{"compound": "Ga vacancy near the HfO2/GaAs(110) interface", "system": "site 1.1 Å inside GaAs from interface 2, where the lower (110) face of GaAs meets HfO2, with 3 As and 1 O nearest neighbours", "method": "r²SCAN", "remark": "one site in one model; one charge is only metastable; the defect moves or rebonds away from this site; the same calculation in HSE06 missed its lab check", "Et − Ev (+1/0), GaAs [eV]": -0.36, "Et − Ev (0/-1), GaAs [eV]": -0.08}
{"compound": "V_As+2F defect near the interface of Al2O3 on GaAs(001) with an Ga-terminated surface", "system": "1.7 Å into GaAs from interface 1 (cation-terminated top (001) face of GaAs, in contact with Al2O3)", "method": "HISS", "remark": "one site in one model; the same calculation in HSE06 missed its lab check", "Et − Ev (+1/-1), GaAs [eV]": 1.12}
{"compound": "As vacancy near the pseudomorphic Al0.25Ga0.75As/GaAs(001) interface", "system": "7.8 Å deep in Al0.25Ga0.75As from interface 2, site coordinated by 1 Al and 3 Ga", "method": "HSE", "remark": "one site in one model; not converged with the cell's size; this method missed its lab check", "Et − Ev (-1/-3), GaAs [eV]": 1.12, "conduction band minimum of GaAs minus the (-1/-3) charge transition level [eV]": 0.13, "Et − Ev (-1/-3), Al0.25Ga0.75As [eV]": 1.26, "conduction band minimum of Al0.25Ga0.75As minus the (-1/-3) charge transition level [eV]": 0.32}